DFT results

- Zn diffusion along the coincidence interface of Rh(111) with Al-terminated α-Al2O3(0001), matched at 3:1 surface cells, rotated by 30°, Al2O3 strained by -2.2% and -2.2%: DFT-PBEsol (remark: the same calculation in r2SCAN missed its lab check; an idealized interface; the cell's two interfaces act on each other across the thin layer) ΔE for moving the solute from its most stable bulk Rh site to the segregation site (negative = downhill) -0.25 eV
- tantalum diffusion along the Σ5 (210)[001] symmetric tilt grain boundary in fcc rhodium: DFT-r2SCAN (remark: this method missed its lab check) ΔE for moving the solute from its most stable bulk Rh site to the segregation site (negative = downhill) -0.10 eV
- indium diffusion along the CSL heterointerface of Rh(111) and O-terminated low-quartz SiO₂(0001), matched at 13:4 surface cells, rotated by 13.9°, SiO2 strained by -1.5% and -1.5%: DFT-PBEsol (remark: the same calculation in r2SCAN missed its lab check; an idealized interface; metastable, as the host can rebuild around the defect) ΔE for moving the solute from its most stable bulk Rh site to the segregation site (negative = downhill) -1.36 eV
- in-plane Mg diffusion along the coincidence interface between Rh(111) and Si-terminated 3C-SiC(111), matched at 4:3 surface cells, rotated by 30°, SiC strained by 0.7% and 0.7%: RPBE (remark: the same calculation in r2SCAN missed its lab check; an idealized interface) ΔE for moving the solute from its most stable bulk Rh site to the segregation site (negative = downhill) -0.28 eV